Calculated properties

PET-OMat-S (machine-learned potential) predicts that Ti6Mn3Al2Tl (Cmmm) has a lowest optical-branch frequency at the BZ center (negative for an imaginary mode) of 93.01 1/cm.

rVV10 predicts that HfIn3N4 (Pm-3m) (-0.8% biaxial strain in the (110) plane) has an electronic density of states near the Fermi level (within about 0.2 eV) of 0.277 states/eV per atom, a strain-induced change in total energy of 1.622 meV per atom and a direction-averaged in-plane stress σ_ip (positive for tension) of -2.146 GPa.

r2SCAN gives the cadmium mercury telluride CdHg2Te3 (Cmc2_1, #36) a formation enthalpy of -0.3 eV atom⁻¹.

HSE06 predicts that the barium scandium selenide BaScSe2 (R-3m, #166) has a bulk elastic modulus of 60 GPa.

optB86b-vdW gives the bismuth antimonide BiSb3 (R-3m, #166) a mean atomic volume of 32 Å3/atom.

PET-OMat-S (machine-learned potential) gives the Ru-Pt compound Ru2Pt3 (R-3m, #166) (+2.4% equibiaxial strain in (0001)) a strain-induced change in total energy of 24.91 meV per atom and a direction-averaged in-plane stress σ_ip (positive for tension) of 10.64 GPa.

SG4 gives the Mg-Y-Al compound MgY2Al (Fm-3m, #225) a calculated E_gap of 0.0 eV.

r2SCAN predicts that Ti2W4CN5 (P3m1, #156) has a mean atomic volume of 10 Å3/atom.

r2SCAN predicts that the indium gallium aluminum arsenide In2Ga2AlAs5 (I-4m2, #119) has a lowest optical-branch frequency at the BZ center (negative for an imaginary mode) of 49.51 1/cm.

PET-OMAD-S (machine-learned potential) gives Al3PAs2 (Imm2, #44) a Hill shear modulus of 37.41 GPa, an E_VRH of 95.68 GPa, a ν_H of 0.279, a Vickers hardness (empirical model) of 5.649 GPa, a polycrystalline P-wave velocity of 6.090 km/s and a transverse elastic wave velocity in the polycrystal of 3.373 km/s.

SCAN+rVV10 gives CsRbHgGeSe4 (I222, #23) an electron effective mass m* of 0.47 m₀.

WC gives CoPdNi4 (P3m1) (+2.4% uniaxial strain along [11-20]) a magnetization M of 0.8 Bohr magnetons per atom.

PBEsol+D3(BJ) predicts that the Ag-Mg-Zn compound AgMg3Zn2 (Amm2, #38) has an electronic density of states near the Fermi level (within about 0.2 eV) of 0.233 states/eV per atom.

DD-RSH-CAM gives the cesium lithium copper bromide CsLiCu2Br4 (I222, #23) (-0.5% [100] uniaxial strain) (remark: doubtful: the differences between the cells may be largely numerical noise or rounding) a calculated minimum direct band gap of 6.506 eV.

Experimentally, unstrained PtAl2 (Fm-3m) has a band gap of 0 eV (a metal, no gap). PBEsol predicts that fluorite-type PtAl2 (Fm-3m) (+2.25% shear strain between [001] and [110]) has a calculated E_gap of 0.0 eV.

LDA gives Ge3Sn4 (R3m, #160) a mean atomic volume of 28 Å3/atom.